Simulation summary

Q: What does DFT (PBE) give for CdHgSe2 (space group P3m1)?
A: The lowest ω_opt(Γ) (< 0 if imaginary) is 27.83 cm-1.

Task: estimate the DFT (PBEsol) result for low cristobalite (SiO2) (at 3 GPa).
Answer: lowest ω_opt(Γ) (< 0 if imaginary) 79.36 cm-1